Calculated properties

CCSD(T)//ωB97X-D3(BJ) predicts that the gas-phase dissociative electron attachment e⁻ + ScCl3(OMe2) → ScCl3⁻ + Me2O (remark: not checked against measurements) has a thermodynamic threshold (T = 0 K) of -0.09 eV.
PBE0-D3(BJ)//ωB97X-D3(BJ) gives the gas-phase dissociative electron attachment e⁻ + MnCp(CO)(OH2) → MnCp(OH2)⁻ (as loosely held pieces) + CO (remark: not checked against measurements; a ground state's spin is unsure) a thermodynamic threshold (T = 0 K) of 0.13 eV.
CCSD(T)//ωB97X-D3(BJ) predicts that the gas-phase dissociative electron attachment e⁻ + Zn(SiCl3)Cl → ZnCl⁻ + SiCl3 (remark: not checked against measurements) has a thermodynamic threshold (T = 0 K) of 1.02 eV.
CCSD(T)//ωB97X-D3(BJ) predicts that the gas-phase dissociative ionization e⁻ + TiCp(OH)2 → Ti(OH)2 + Cp⁺ + 2 e⁻ (remark: not checked against measurements) has a thermodynamic threshold (T = 0 K) of 12.62 eV.
CCSD(T)//ωB97X-D3(BJ) gives the gas-phase dissociative electron attachment e⁻ + SiF(OMe)3 → SiF(OMe)2⁻ + OCH3 (remark: not checked against measurements) a thermodynamic threshold (T = 0 K) of 3.73 eV.
r2SCAN-D4//ωB97X-D3(BJ) predicts that the gas-phase dissociative ionization e⁻ + SbMe2(NiPr2) → SbMe2⁺ + NiPr2 + 2 e⁻ (remark: not checked against measurements) has a thermodynamic threshold (T = 0 K) of 9.52 eV.
PBE0-D3(BJ)//ωB97X-D3(BJ) predicts that the gas-phase dissociative electron attachment e⁻ + Pd(OH)(hfac) → Pd(hfac)⁻ + OH (hfac: hexafluoroacetylacetonato) (remark: not checked against measurements) has a thermodynamic threshold (T = 0 K) of 0.58 eV.
CCSD(T)//ωB97X-D3(BJ) gives ligand-anion loss from Ge(OH)(Me-amd) by dissociative electron attachment in the gas phase, forming Me-amd⁻ and neutral Ge(OH) (Me-amd: N,N'-dimethylacetamidinato) (remark: not checked against measurements) a thermodynamic threshold (T = 0 K) of 1.97 eV.
PBE0-D3(BJ)//ωB97X-D3(BJ) gives the gas-phase dissociative electron attachment e⁻ + SbCl2(OtBu) → SbCl2⁻ + OtBu (remark: not checked against measurements; a ground state's spin is unsure) a thermodynamic threshold (T = 0 K) of 1.18 eV.
CCSD(T)//ωB97X-D3(BJ) predicts that the gas-phase dissociative ionization e⁻ + GeH2(NMe2)2 → GeH(NMe2)2 + H⁺ + 2 e⁻ (remark: not checked against measurements) has a thermodynamic threshold (T = 0 K) of 17.07 eV.
PBE0-D3(BJ)//ωB97X-D3(BJ) gives the gas-phase dissociative ionization e⁻ + Pd(MeCp)(allyl) → Pd(allyl)⁺ + MeCp + 2 e⁻ (remark: not checked against measurements) a thermodynamic threshold (T = 0 K) of 9.39 eV.
B2GP-PLYP-D3(BJ)//ωB97X-D3(BJ) gives the gas-phase ion-pair formation e⁻ + MnCp(CO)2(PH3) → Mn(CO)2(PH3)⁺ + Cp⁻ + e⁻ (remark: not checked against measurements; the double hybrid and the other functionals disagree) a thermodynamic threshold (T = 0 K) of 10.12 eV.
PBE0-D3(BJ)//ωB97X-D3(BJ) gives the gas-phase electron-impact process YCl3·thf + e⁻ → YCl3 + thf⁺ + 2 e⁻ (thf: tetrahydrofuran) (remark: not checked against measurements) a thermodynamic threshold (T = 0 K) of 10.60 eV.
ωB97M-V//ωB97X-D3(BJ) predicts that the gas-phase dissociative ionization e⁻ + Te(NEt2)(OH) → Te(OH)⁺ + NEt2 + 2 e⁻ (remark: not checked against measurements) has a thermodynamic threshold (T = 0 K) of 10.54 eV.
PBE0-D3(BJ)//ωB97X-D3(BJ) predicts that the gas-phase ion-pair formation e⁻ + Co(CO)(NO)(PMe3) → Co(NO)(PMe3)⁻ + CO⁺ + e⁻ (remark: not checked against measurements; a structure keeps a stray imaginary mode) has a thermodynamic threshold (T = 0 K) of 15.33 eV.
PBE0-D3(BJ)//ωB97X-D3(BJ) predicts that the ScCl3⁺ + pyridine + 2 e⁻ channel of gas-phase electron-impact ionization of ScCl3(py) (py: pyridine) (remark: not checked against measurements) has a thermodynamic threshold (T = 0 K) of 12.45 eV.